First-principles data

4H-silicon carbide, H_i–Cl_C center, 4H polytype, charge 0, Cs symmetry, local vibrational mode: the 2nd highest of 3, a bend or wag of H across its bond to Si by HSE06 at r2SCAN's lattice → vibrational frequency in the harmonic approximation 1436 cm^-1